| Compound | Space group | System | Functional | Remark | Lattice thermal conductivity at 200 K [W/(m K)] | Lattice thermal conductivity at 400 K [W/(m K)] | Lattice thermal conductivity at 600 K [W/(m K)] |
|---|---|---|---|---|---|---|---|
| ZnInGaO4 | R3m | Co on In's site, ordered model, charge +1, 1 unpaired electron, no free-carrier scattering, 1e20 defects/cm³, averaged over directions | r2SCAN + T-matrix and Boltzmann transport | this method missed its lab check on dopants that give free carriers; the defect's scattering is probably a little low; leaves out scattering by the defect's spin or reorientation; the change in the bonds probably reaches beyond the atoms calculated; the real, disordered material conducts heat much less well | 35.3 | 15.4 | 9.83 |
| 4H-SiC | P63mc | tungsten at the carbon position, 4H phase, 1×10²⁰ cm⁻³ of off-center W_C(h) in the +2 charge state, akin to a vacancy-interstitial complex, without electron-phonon scattering, orientationally averaged | PBEsol (partly with r2SCAN force constants) + T-matrix and Boltzmann transport | the same calculation in r2SCAN missed its lab check on dopants that give free carriers; the defect's scattering is probably a little low; from a small supercell, whose images affect the defect strongly | 106 | 65.4 | 51.2 |
| α-Al2O3 | - | sulfur at the oxygen position, q = +4, S relaxed into a vacancy–S_i-like complex, phonon–electron scattering omitted, n_def = 1 × 10^20 cm^-3, directional avg. | HSE06 (partly with r2SCAN force constants) + T-matrix and Boltzmann transport | the same calculation in r2SCAN missed its lab check on dopants that give free carriers; the defect's scattering is probably a little low | 34.8 | 18.0 | 12.9 |
| alpha-Ga2O3 | R-3c | Cu on Ga's site, neutral, 2 unpaired electrons, 1e20 defects/cm³, averaged over directions | HSE06 (partly with r2SCAN force constants) + T-matrix and Boltzmann transport | the same calculation in r2SCAN missed its lab check; leaves out scattering by the defect's spin or reorientation | 24.4 | 10.4 | 6.85 |